According to r2SCAN meta-GGA, Ca3Al2O6 in I4/mmm (at 300 K) has a median free path (heat carriers) of 5.7 nm, a median speed (heat carriers) of 4.5 km/s and a median lifetime (heat carriers) of 1.8 ps.